Calculated properties

rupture of the Si(OH)-Si backbond by HF$_2$⁻ in an aqueous medium at a dimer of Si(100) modeled as a Si9 cage with H termination, explicit solvation by 3 further H2O, 1 mol dm⁻³ etchant, by an associative mechanism; ωB97M-V/SMD//B3LYP-D4 (remark: this method missed its lab check); electronic energy of the reactant complex relative to the separated reactants -39.1 kJ/mol; electronic energy of the first transition state relative to the separated reactants (Si-F forms and 2 H transfers) -15.6 kJ/mol; electronic energy of the first intermediate relative to the separated reactants (adduct) -32.9 kJ/mol; electronic energy of the second transition state relative to the separated reactants (Si-Si breaks) -4.7 kJ/mol; electronic energy of the second intermediate relative to the separated reactants (with the bond broken and a new group on the center) -8.2 kJ/mol; electronic energy of the third transition state relative to the separated reactants (3 H transfers) 10.1 kJ/mol
Ti–O bond scission in Ti(OH)$_2$F-OTi(OH)$_3$, a molecular model of TiO$_2$, via acidic hydrolysis with H$_3$O⁺ in water, 3 additional explicit water molecules, 1 M etchant, hydrolysis; ωB97M-V/SMD//B3LYP-D4 (remark: this method missed its lab check; includes the metal's uptake of water; the metal may hold too few waters; forms with a further bridge, which can be much lower, were left out); electronic energy of the reactant complex relative to the separated reactants -88.0 kJ/mol; electronic energy of the transition state relative to the separated reactants (Ti-O breaks) -43.6 kJ/mol; electronic energy of the product complex relative to the separated reactants -47.7 kJ/mol